Task: estimate the PET-OMat-S (machine-learned potential) result for Cu9AlIn2 [#71].
Answer: energy of mixing from Cu3Al and Cu3In in the Fm-3m structure -1.825 meV/atom